Calculated properties

crystal  space group  system  functional  formation energy [eV per atom]  experimental value
monoclinic CuAl₃O₆  No. 5  -  r2SCAN+U  -2.65  -
orthorhombic MgZn₂Cl₆  No. 24  -  r2SCAN+rVV10  -1.65  -
monoclinic CaLaTaO₄F₂  No. 15  -  r²SCAN  -3.71  -
rhombohedral Co₃Al₂O₈  No. 166  -  r²SCAN  -1.90  -
Sr18Zn34Al3P35  P3m1  -  LAK  -0.81  -
tetragonal Mo₆CdB₆  No. 119  -  r²SCAN  -0.45  -
orthorhombic K₂MgSn  No. 63  no spin  r²SCAN  -0.24  -
rhombohedral Ni₆V₂O₉  No. 148  -  r2SCAN+U  -1.56  -
Mn2Mo3O8  P63mc  -  HSE06  -1.99  -
Rh4AgIn5  P4/m  -  r2SCAN+rVV10  -0.41  -
monoclinic CaMgCd₂S₄  No. 7  -  r2SCAN+rVV10  -1.33  -
Tl2GeO3  Cc  -  r²SCAN  -1.31  -
monoclinic WO₃  No. 14  -  r2SCAN+U+rVV10  -2.19  WO3 (monoclinic, P21/c): formation enthalpy = -842.7 kJ/mol, or -2.184 eV/atom (298 K)
cubic Rb₂Bi₂Si₃O₁₂  No. 198  -  r²SCAN  -2.08  -
hexagonal La₃MnSi₅  No. 190  -  r²SCAN  -0.70  -
KHgF3  Pnma  -  r²SCAN  -2.17  -